Calculated properties

NdCu4Ag (F-43m), neutral Cu vacancy, Cu-rich / r2SCAN / energy of formation: 0.92 eV